| Compound | Case | Method | Remark | Ground-state IAO charge of Si [e] |
|---|---|---|---|---|
| Si(001) with an overlayer of SiO2 (model 2) | Si atom (bonded to 1 H at 1.50 Å, 2 O at 1.64 Å and 1 Si at 2.28 Å; bonded to the added H; 0.4 Å into the amorphous SiO2 from the interface) at interstitial H (charge 0; spin moment 1 μB; 0.1 Å into the Si from the interface) in a stack | HSE06 | one small model of the interface | 1.17 |